{"compound": "beta-carborundum", "system": "silicon vacancy defect, 3C polytype, charge +1, spin 1/2, about C2v symmetry, nucleus: C with 4 Si at 1.88 to 1.89 Å, 2.93 Å from the atom with the most spin, mean of 2 alike", "method": "r2SCAN on HSE06 geometries", "remark": "a lower, rearranged state exists; the state is in doubt; may be spin-contaminated; in a test radical the isotropic part was over 25% off the all-electron value", "carbon-13 contact hyperfine coupling [MHz]": 19.3, "b(¹³C) (where A∥ = a + 2b) [MHz]": 4.44}